A Mg atom (bonded to 6 C, and to 3 Rh of the surface) of intact adsorbed MgCp2 on clean Rh(111) (adsorbed at an areal density of 1.01/nm²) was studied in RPBE ΔSCF on r²SCAN+rVV10 geometries (remark: not checked against measurements; partly dissociated, with a bond stretched by over 18%; at best metastable, as a reacted form is lower), where its core-level Mg 2p3/2 binding-energy shift (relative to Mg bonded to 10 C in gaseous MgCp2, after adding the adsorbate-free surface's work function) equals -1.64 eV.